First-principles data

Compound & Symmetry & Case & Functional & Remark & Result \\
\hline
hydroxylated hexagonal La$_2$O$_3$(0001) with a surface OH concentration of 10.0 × 10¹⁴ cm⁻² & - & surface O atom (bonded to H and La, and to Al of the adsorbate; 0.2 Å above the adsorbate-free surface's top heavy atom) beside the adsorbed product of the step O-H* + O-AlMe2* → (O)2AlMe* + CH4 (earlier: AlMe3 monomer binds at O-H and loses Me as CH4), coverage = 0.83/nm2 & r²SCAN on r²SCAN+rVV10 geometries & one of several forms of this termination; the surface is metastable, as it has a lower form; the product may have lower forms & ground-state Bader charge of O -1.46 e \\
hydroxylated monoclinic HfO2(-111), with 2.3 terminal OH and 2.3 bridging OH per nm² & - & surface O atom (bonded to H and Hf, and to Ge of the adsorbate; 0.2 Å above the adsorbate-free surface's top heavy atom) beside intact adsorbed GeCl4, coverage 0.76 per nm² & r²SCAN on r²SCAN+rVV10 geometries & at best metastable, as a reacted form is lower & ground-state Bader charge of O -1.28 e; final-state Bader charge of O, including the core-hole charge -0.86 e \\
monoclinic zirconium dioxide & #14 & complex of a substitutional carbon impurity at the oxygen site and a substitutional tantalum impurity at the zirconium site, charge state -1, at the O site coordinated by 4 Zr at 2.15–2.27 Å & DFT (r2SCAN) & - & net atomic charge from Bader analysis for one O atom 4.7 Å from the center of the defect -1.30 e; net atomic charge from Bader analysis for one O atom 5.1 Å from the center of the defect -1.31 e; net atomic charge from Bader analysis for one Zr atom 5.3 Å from the center of the defect 2.65 e \\
α-aluminum oxide & - & complex of a substitutional calcium impurity at the aluminum site and a substitutional chlorine impurity at the oxygen site, defect charge of 0 & DFT (r2SCAN) & - & net atomic charge from Bader analysis for one O atom 5.1 Å from the center of the defect -1.66 e \\
(101) surface of α-cristobalite SiO$_2$ bearing 2.4 trimethylsiloxy and 2.4 OH groups per square nanometer & - & O atom (in a molecule with no bond to the surface; bonded to C and Hf) of intact adsorbed Hf(MeCp)2Me(OMe), coverage = 0.61/nm2 & r²SCAN on r²SCAN+rVV10 geometries & one of several forms of this termination & ground-state Bader charge of O -1.22 e; final-state Bader charge of O, including the core-hole charge -0.72 e; screening electrons gained by the adsorbate with the core hole (Bader count, which overstates charge transfer) 0.06 \\
hydroxylated β-Ga2O3(010), with 5.8 terminal OH and 5.8 bridging OH per nm² & - & O atom (in C4H10GaO3; bonded to H and O; donating an H bond to O) of the adsorbed product of the step O-GaEt2* + O3 → O-GaEt(CH2CH2-OOOH)* (earlier: GaEt3 binds at O-H and loses Et as C2H6), coverage 0.73 per nm² & r²SCAN on r²SCAN+rVV10 geometries & the product may have lower forms & ground-state Bader charge of O -0.61 e \\
OH-terminated anatase TiO$_2$(001) (4.7 terminal OH nm⁻²) & - & surface O atom (bonded to Ti, and to Ti of the adsorbate; 0.1 Å above the adsorbate-free surface's top heavy atom; one of 2 alike) beside the adsorbed product of the step O-H* + O-Ti(C5H5)(NMe2)2* → (O)2Ti(C5H5)(NMe2)* + HNMe2 (earlier: TiCp(NMe2)3 binds at O-H and loses NMe2 as HNMe2), coverage = 0.78/nm2 & r²SCAN on r²SCAN+rVV10 geometries & the real surface's full reconstruction is left out; the product may have lower forms & ground-state Bader charge of O -1.09 e; final-state Bader charge of O, including the core-hole charge -0.70 e \\